Computed values

r2SCAN+rVV10//rev-vdW-DF2 predicts that CH₃CHC(O)CHCHCCH on Mo(110) (remark: the same calculation in rev-vdW-DF2 missed its lab check) has a formation energy relative to CH₄(g), H₂O(g) and H₂(g) of 4.81 eV. optB88-vdW//rev-vdW-DF2 gives cyclo[CH2CHCHCHCHCH] adsorbed on Ru(0001) precovered with 9.8 O per nm² (1.02 nm² cell) (remark: the same calculation in rev-vdW-DF2 missed its lab check on clean surfaces; an adsorbed state may be short-lived) a formation energy ΔEf with respect to gaseous CH₄ and H₂ of 5.05 eV and an adsorption energy difference from the bare surface (positive if weaker) of 1.00 eV.